With r2SCAN, we obtain for Pb₄Lu₂O₇ [P4̄2m, No. 111] a net magnetization of 0.00 μB/atom.
With r2SCAN, we obtain for TiMoC2 [C2/m] a net magnetization of 0.00 μB/atom.
Calculations on Ti2VMo2 [I4/mmm] with r2SCAN (remark: the magnetic order is undecided) yield a net magnetization of 0.00 μB/atom.
With r2SCAN, we obtain for V₂MoSi [P4₂/mmc, No. 131] a net magnetization of 0.00 μB/atom.
With HSE06, we obtain for cristobalite-type BAsO₄ a net magnetization of 0.00 μB/atom.
With r2SCAN, we obtain for Mo₃Fe₂CuN [Fd3̄m, No. 227] (remark: the magnetic order is undecided) a net magnetization of 0.86 μB/atom.
Calculations on Sc₆Fe₁₆Ga₇Ge [Fm3̄m, No. 225] with r2SCAN yield a net magnetization of 1.37 μB/atom.
Calculations on GeSiTe3 [C2] with HSE06 yield a net magnetization of 0.00 μB/atom.
With r2SCAN+U+rVV10, we obtain for Mg7MnO6(AsO4)2 [P3] a net magnetization of 0.00 μB/atom.
Calculations on Pt₅Zn₄Ga [Pmmm, No. 47] with r2SCAN yield a net magnetization of 0.00 μB/atom.
Calculations on NF₃·HF [P1̄, No. 2] with r2SCAN+rVV10 yield a net magnetization of 0.00 μB/atom.
Calculations on NbMo2C2 [R-3m] with r2SCAN yield a net magnetization of 0.00 μB/atom.
With r2SCAN+D4, we obtain for Hf2TiTe2 [I4/mmm] (remark: the magnetic order is undecided) a net magnetization of 0.00 μB/atom.
Calculations on YMg₇Zr₂ [P6̄m2, No. 187] with r2SCAN (remark: the magnetic order is undecided) yield a net magnetization of 0.07 μB/atom.
With r2SCAN, we obtain for MnIr8 [I4/mmm] a net magnetization of 0.13 μB/atom.
With r2SCAN, we obtain for Ag₂ZnI₄ [I4̄, No. 82] a net magnetization of 0.00 μB/atom.
With r2SCAN, we obtain for CaLu₃CO₃ [R3m, No. 160] a net magnetization of 0.00 μB/atom.
Calculations on Ti₃N₂ [P3̄m1, No. 164] with r2SCAN (remark: the magnetic order is undecided) yield a net magnetization of 0.11 μB/atom.
With HSE06+D3, we obtain for Te₄O₉ [P3̄, No. 147] a net magnetization of 0.00 μB/atom.
With r2SCAN, we obtain for ZrNbC₂ [P4/mmm, No. 123] a net magnetization of 0.00 μB/atom.
Calculations on ScInSe₂ [R3̄m, No. 166] with HSE06 yield a net magnetization of 0.00 μB/atom.
Calculations on Co₄Sn₃Ge₃Te₆ [R3̄, No. 148] with r2SCAN yield a net magnetization of 0.00 μB/atom.
With r2SCAN, we obtain for ScGa₂Al [P4/mmm, No. 123] a net magnetization of 0.00 μB/atom.
Calculations on DyTa3Se6 [P6322] with r2SCAN+rVV10 (remark: 4f moments left out) yield a net magnetization of 0.00 μB/atom.
With r2SCAN+rVV10, we obtain for CdSnP₂ [P4̄m2, No. 115] a net magnetization of 0.00 μB/atom.
With HSE06, we obtain for MgAl2WN4 [P63/mmc] a net magnetization of 0.00 μB/atom.
Calculations on V₃MoO₆ [R3, No. 146] with r2SCAN+U yield a net magnetization of 0.00 μB/atom.
With PBEsol, we obtain for Zr₅Al₂SiN [C2/m, No. 12] a net magnetization of 0.00 μB/atom.
Calculations on SrAlGeBO6 [P21/c] with r2SCAN yield a net magnetization of 0.00 μB/atom.
Calculations on GeSi3 [Pna21] with r2SCAN yield a net magnetization of 0.00 μB/atom.
With r2SCAN+rVV10, we obtain for MgRhBi [F4̄3m, No. 216] a net magnetization of 0.00 μB/atom.
Calculations on Mg₂HgAs₂ [I4₁/acd, No. 142] with r2SCAN yield a net magnetization of 0.00 μB/atom.